Calculated properties

We ran the study of a defect (r2SCAN, against HSE06's band edges) on the Cdᵢ defect in monoclinic Cu₂GeS₃ (space group #9) and found that its defect formation energy E_f (EF at midgap, most favorable chemical potentials) is 2.85 eV and its interstitial formation energy at mid-gap (elemental reference) is 1.80 eV.

When the Brᵢ defect in monoclinic Ir₃Si₅ (space group #14) is calculated with the study of a defect (r2SCAN, against HSE06's band edges), the defect formation energy E_f (EF at midgap, most favorable chemical potentials) is 5.76 eV and the interstitial formation energy at mid-gap (elemental reference) is 4.68 eV.